DFT results

At the PBE+D3(BJ) level, LiMg<sub>2</sub>Hg (space group Fm-3m) shows a density of states within about 0.2 eV of the Fermi level of 0.248 states/eV per atom and a mean Fermi velocity of 11.21 10⁵ m/s.

At the LAK level, Zr<sub>2</sub>CSi (space group Pmmn) (1.5 GPa) shows a density of states within about 0.2 eV of the Fermi level of 0.207 states/eV per atom.

According to LDA, cubic Laves phase LaNi<sub>2</sub> ((110)-plane biaxial strain: +1%) has a density of states within about 0.2 eV of the Fermi level of 0.589 states/eV per atom.

At the PBE+D3(BJ) level, PtTeSe (space group P3m1) shows a density of states within about 0.2 eV of the Fermi level of 0.343 states/eV per atom and a mean Fermi velocity of 5.439 10⁵ m/s.

At the PBE level, MoCo<sub>2</sub>B<sub>4</sub> (space group Immm) (under uniaxial strain of -2% in the [001] direction) shows a density of states within about 0.2 eV of the Fermi level of 0.271 states/eV per atom, an energy relative to the unstrained cell of 5.670 meV/atom and a uniaxial stress, positive in tension of -11.13 GPa.

At the r2SCAN+rVV10 level, La<sub>3</sub>AlC (space group Pm-3m) (sheared by +1.2% between the [110] and [001] axes) shows a density of states within about 0.2 eV of the Fermi level of 0.613 states/eV per atom, an energy relative to the unstrained cell of 0.466 meV/atom and a shear stress of 0.444 GPa.

According to LDA (VWN), Li4Mg (space group C2/m) (-3% biaxial strain in the (001) plane) has a density of states within about 0.2 eV of the Fermi level of 0.492 states/eV per atom.

At the PW91 level, NaRu<sub>3</sub>Si<sub>2</sub> (space group P6/mmm) shows a density of states within about 0.2 eV of the Fermi level of 0.998 states/eV per atom, a spin polarisation near the Fermi level of -3.65 % and a largest spin moment on one atom of 0.408 μB.